DFT results

Formula, Symmetry, Case, Method, Remark, Result
Cu7Sn, Fm-3m, -, HSE06, -, lowest optical phonon at the zone centre (negative if imaginary) 78.20 cm⁻¹
Au5Mo, Cmmm, -, EAM (force field), not the ground state, lowest optical phonon at the zone centre (negative if imaginary) 67.68 cm⁻¹
AlGa2Sb3, C222, -, r2SCAN, -, lowest optical phonon at the zone centre (negative if imaginary) 58.15 cm⁻¹; mean lattice thermal conductivity at 300 K 36.62 W/(m K); mean lattice thermal conductivity at 300 K with a single isotope of each element 37.33 W/(m K)
monoclinic Cu2GeS3, -, -, PET-MAD-S 1.6 (machine-learned potential), -, lowest optical phonon at the zone centre (negative if imaginary) 61.58 cm⁻¹
CsH4KRb2, P4/mmm, -, PET-OMat-S (machine-learned potential), -, lowest optical phonon at the zone centre (negative if imaginary) 40.18 cm⁻¹
AlFe2Ge, P4/mmm, -, PBEsol, -, lowest optical phonon at the zone centre (negative if imaginary) 150.3 cm⁻¹
Ba2MgS3, P-3m1, -, PET-OMat-S (machine-learned potential), -, lowest optical phonon at the zone centre (negative if imaginary) 63.71 cm⁻¹
Pb2Ru, I4/mcm, at 6 GPa, r2SCAN, -, lowest optical phonon at the zone centre (negative if imaginary) 58.03 cm⁻¹
Heusler FeCo2Ge, Fm-3m, -, PBEsol, -, lowest optical phonon at the zone centre (negative if imaginary) 211.0 cm⁻¹
CaGePdSi2, I4mm, -, PET-OMat-S (machine-learned potential), -, lowest optical phonon at the zone centre (negative if imaginary) 93.80 cm⁻¹
GaGeInTe3, I4mm, -, PBEsol, -, lowest optical phonon at the zone centre (negative if imaginary) 19.75 cm⁻¹
Cs3RbS2, P-4m2, -, PET-MAD-S 1.6 (machine-learned potential), -, lowest optical phonon at the zone centre (negative if imaginary) 37.97 cm⁻¹
MnNi4Sc, F-43m, -, r2SCAN, -, lowest optical phonon at the zone centre (negative if imaginary) 119.0 cm⁻¹
Sc6WO12, R-3, +3.6% shear strain between [1-100] and [0001], SevenNet-0 (machine-learned potential), -, lowest optical phonon at the zone centre (negative if imaginary) 128.4 cm⁻¹
Ga2La3, I4/mmm, -, MACE-MPA-0 (machine-learned potential), doubtful: it relaxed to a cell whose proportions differ from the given one's by over 8%, lowest optical phonon at the zone centre (negative if imaginary) 47.33 cm⁻¹
InGa3PSb3, P3m1, -, r2SCAN, -, lowest optical phonon at the zone centre (negative if imaginary) 33.35 cm⁻¹
Au2InSb, R-3m, +1.6% uniaxial strain along [1-100], r2SCAN, -, lowest optical phonon at the zone centre (negative if imaginary) 78.87 cm⁻¹
PdPt6Ti, P4/mmm, -, HISS, -, lowest optical phonon at the zone centre (negative if imaginary) 89.89 cm⁻¹
CuRh2RuZr8, I4/mmm, -, PET-MAD-S 1.6 (machine-learned potential), -, lowest optical phonon at the zone centre (negative if imaginary) 64.11 cm⁻¹
Ni3In, P63/mmc, +3% biaxial strain in the (11-20) plane, PBEsol, -, lowest optical phonon at the zone centre (negative if imaginary) 84.83 cm⁻¹
Ag2O, Fm-3m, -, MACE-MPA-0 (machine-learned potential), -, lowest optical phonon at the zone centre (negative if imaginary) 52.46 cm⁻¹
perovskite LaLuO3, -, -, HSEsol, -, lowest optical phonon at the zone centre (negative if imaginary) 74.43 cm⁻¹
BiNaSTe, R3m, -, HSE06, -, lowest optical phonon at the zone centre (negative if imaginary) 63.58 cm⁻¹
Al6AuBa, P4/mmm, -, PET-OMAD-S (machine-learned potential), -, lowest optical phonon at the zone centre (negative if imaginary) 69.30 cm⁻¹
Al2GaIn2N5, I-4m2, -, r2SCAN, -, lowest optical phonon at the zone centre (negative if imaginary) 91.37 cm⁻¹; mean electronic relative permittivity 5.777; long-wavelength refractive index (mean over directions) 2.404
LaPtIn3, I4mm, -1% biaxial strain in the (001) plane, HSE06, -, lowest optical phonon at the zone centre (negative if imaginary) 36.87 cm⁻¹
KSbTe2, R-3m, -, PBEsol, -, lowest optical phonon at the zone centre (negative if imaginary) 78.32 cm⁻¹
F6MnSn, P-1, -, HSE06, not the ground state, lowest optical phonon at the zone centre (negative if imaginary) 53.88 cm⁻¹
Sb2Se2Te, R-3m, +1.5% shear strain between [11-20] and [0001], rVV10, -, lowest optical phonon at the zone centre (negative if imaginary) 41.52 cm⁻¹
Al3NiW2, R-3m, -1.5% uniaxial strain along [0001], r2SCAN, -, lowest optical phonon at the zone centre (negative if imaginary) 120.8 cm⁻¹
Al3CaIr2, P4/mmm, -, HSE06, -, lowest optical phonon at the zone centre (negative if imaginary) 79.41 cm⁻¹
Al2GeMgN4, I-42m, -, SevenNet-0 (machine-learned potential), -, lowest optical phonon at the zone centre (negative if imaginary) 262.0 cm⁻¹